{"compound": "tetragonal Pt₃BaP", "space_group": "I4mm, no. 107", "method": "PBEsol", "volume [Å³ per atom]": 18.8}
{"compound": "beta-sodium disulfide", "method": "r2SCAN", "density [g/cm³]": 2.08, "energy above competing phases [meV/atom]": -15, "cohesive energy [eV/atom]": 3.02, "experiment": "density = 2.05 g/cm³ (β, Li2O2 type)"}
{"compound": "LiThB", "space_group": "P-62m", "method": "phonons alone in r2SCAN, at 300 K", "mean free path of electrons at 300 K in r2SCAN [nm]": 4.0}
{"compound": "orthorhombic Co₂Se₂ICl", "space_group": "Pmm2, no. 25", "method": "r2SCAN+rVV10", "remark": "the magnetic order is undecided", "largest atomic moment [μB]": 0.19, "magnetisation [T]": 0.01, "size of the spin polarisation at Fermi level [%]": 39, "lead of parallel spins over the best other order [meV per magnetic atom]": 0.0}
{"compound": "CaPdCuGe2", "space_group": "I-4m2", "system": "wavelength: 633, thickness: 10", "method": "PBEsol", "yellowness b*": -3, "chroma C*": 13, "share of sunlight that a flat surface absorbs [%]": 40, "transmittance of daylight through a film 10 nm thick [%]": 47, "width of the hyperbolic range of photon energy [eV]": 0.00, "contrast of the reflectance between polarisations at 633 nm [points]": 20}
{"compound": "orthorhombic CdHg₂Br₆", "space_group": "C222, no. 21", "method": "rev-vdW-DF2", "net magnetic moment [μB per atom]": 0.00}
{"compound": "hexagonal Cu₃Ba₂NaAs₃", "space_group": "P6̄2m, no. 189", "method": "r2SCAN", "volume [Å³ per atom]": 23.9}
{"compound": "tetragonal TcLaSi", "space_group": "P4/nmm, no. 129", "method": "PBEsol", "resistivity at 300 K of a square wire 8 nm wide [μΩ cm]": 86.2}